First-principles data

- CuH (space group P63mc): PBE (remark: doubtful: it includes the strain energy of another functional's geometry) formation energy 0.08 eV/atom; vs expt.: formation enthalpy = 5.1 kcal/mol (298 K)
- Os2Zr (space group P63/mmc): MACE-MPA-0 (machine-learned potential) formation energy -0.39 eV/atom
- orthorhombic Cu2GeSe3 (space group Imm2): PBEsol formation energy -0.23 eV/atom; vs expt.: formation enthalpy = -173.9 kJ/mol (298 K, EMF)
- WRbN2F (space group P4/mmm): PET-MAD-S 1.6 (machine-learned potential) formation energy -0.94 eV/atom
- VTiNbTaSe8 (space group P-1): PET-OMat-S (machine-learned potential) formation energy -0.72 eV/atom
- Si3GeO8 (space group C2/m): SevenNet-0 (machine-learned potential) formation energy -2.38 eV/atom
- Ir3Mo (space group Pm-3m): PBEsol formation energy -0.28 eV/atom
- BiMnSbTe4 (space group R3m): r2SCAN (remark: doubtful: it includes the strain energy of another functional's geometry) formation energy -0.28 eV/atom
- Mo3WTe6S2 (space group Pm): PW91 (remark: doubtful: it includes the strain energy of another functional's geometry) formation energy -0.37 eV/atom
- scandium aluminate (space group R32): PBE (remark: doubtful: it includes the strain energy of another functional's geometry) formation energy -3.19 eV/atom
- Ti2TaPd3Ge3 (space group Amm2): PBEsol formation energy -0.64 eV/atom
- ZrHfC2 (space group R-3m): PBE formation energy -0.97 eV/atom
- CrMoO6 (space group P4cc): LDA (remark: doubtful: it includes the strain energy of another functional's geometry) formation energy -2.03 eV/atom
- AuCsO (space group I4/mmm): PBEsol formation energy -0.85 eV/atom
- TaSTe (space group I-4m2): PET-OMAD-S (machine-learned potential) (remark: doubtful) formation energy -0.70 eV/atom
- Ti2HgZnO4Cl4, 2D form: LDA (remark: doubtful: it includes the strain energy of another functional's geometry) formation energy -1.98 eV/atom